At the r²SCAN level, intermetallic Ag<sub>3</sub>Sn<sub>4</sub> (C2/m, No. 12) shows an Ag 4d PDOS at E<sub>F</sub> (states/eV/Ag atom) of 0.060, a Sn 5s PDOS at E<sub>F</sub> (states/eV/Sn atom) of 0.089 and a Sn 5p PDOS at E<sub>F</sub> (states/eV/Sn atom) of 0.43.